{"formula": "TiSi2", "sg": "Cmcm", "case": "interstitial Br, most stable site, Br takes a site of Si and pushes that atom out, Br next to 6 Ti and 7 Si, host Si displaced off the lattice sites", "xc": "r2SCAN", "d_min(Br-Ti) [Å]": 2.63, "d_min(Br-Si) [Å]": 2.78, "Br offset from the closest perfect-lattice Si position (a vacancy) [Å]": 0.09}